First-principles data

| crystal | method | result |
|---|---|---|
| Ga2AsSb (ε = +0.5%) | golden rule with model ε(q) on k·p from HSE with spin-orbit coupling, exact exchange interpolated by composition | log₁₀ Cn (direct Auger) -30.50 cm⁶/s; common logarithm of the Auger coefficient for the direct ehh process -28.16 cm⁶/s |
| GaInSb2 (ε = −2%) | VASP (mBJ) | log₁₀ Cn (direct Auger) -26.62 cm⁶/s; common logarithm of the Auger coefficient for the direct ehh process -25.94 cm⁶/s; energy of the lowest X or L valley above the Γ valley 0.247 eV |
| Ga3InAs4 (ε = +0.45%) | VASP (mBJ) | log₁₀ Cn (direct Auger) -29.73 cm⁶/s; energy of the lowest X or L valley above the Γ valley 0.459 eV |
| Ga3InAs2Sb2 (ε = −2%) | golden rule with model ε(q) on k·p from HSE with spin-orbit coupling, exact exchange interpolated by composition | log₁₀ Cn (direct Auger) -27.80 cm⁶/s; common logarithm of the Auger coefficient for the direct ehh process -26.56 cm⁶/s |
| InAs (ε = +1.2%) | VASP (mBJ) | log₁₀ Cn (direct Auger) -26.88 cm⁶/s; common logarithm of the Auger coefficient for the direct ehh process -27.81 cm⁶/s; energy of the lowest X or L valley above the Γ valley 1.05 eV |
| GaIn3As4 (ε = −2%) | golden rule with model ε(q) on k·p from HSE with spin-orbit coupling, exact exchange interpolated by composition | log₁₀ Cn (direct Auger) -28.48 cm⁶/s |
| GaSb (ε = +1.5%) | golden rule with model ε(q) on k·p from HSE with spin-orbit coupling, exact exchange interpolated by composition | log₁₀ Cn (direct Auger) -28.91 cm⁶/s |
| GaIn3As3Sb at −2% strain | VASP (mBJ) | log₁₀ Cn (direct Auger) -26.80 cm⁶/s; common logarithm of the Auger coefficient for the direct ehh process -26.66 cm⁶/s; energy of the lowest X or L valley above the Γ valley 0.462 eV |